{"formula": "Zr2ON2", "sg": "Pnma", "xc": "PBEsol", "cell volume per atom [Å³ per atom]": 11.1}
{"formula": "CsTi₂₄O₆N₂₁", "sg": "C2/m, monoclinic", "xc": "r²SCAN", "computed band-gap energy [eV]": 0.00}
{"formula": "Nd₂O₂S (neodymium oxysulfide)", "sg": "P3̄m1, trigonal", "xc": "r²SCAN", "bulk modulus [GPa]": 115}
{"formula": "CuMoO4", "sg": "Cmcm", "xc": "r²SCAN", "shear modulus G [GPa]": 35, "Young's modulus of elasticity [GPa]": 92}